First-principles data

SeSnTe, substitutional iodine impurity at the selenium site (ISe) in a sheet, 14.3% I | PBEsol (remark: doubtful) | E<sub>vac</sub> − E<sub>F</sub> 5.3 eV
AlAs<sub>2</sub>Ga<sub>3</sub>P<sub>2</sub> in R3m, rhombohedral | HSE06@PBE | computed largest gap near E<sub>F</sub> 1.737 eV | computed gap between the highest occupied and lowest unoccupied levels 1.737 eV
Sn2SSe in Pmn21 | PBE | ΔE<sub>f</sub> -0.4 eV/atom
2H-Te<sub>2</sub>W, two-dimensional crystal, 3 layers | r2SCAN+rVV10 | EA 3.7 eV